Calculated properties

* HfZrGe2O8 in Pmmm: r2SCAN volume per atom 11 A^3/atom
* CuPt-ordered InGaSb2 in R3m, at p = 1 GPa: LDA volume per atom 31 A^3/atom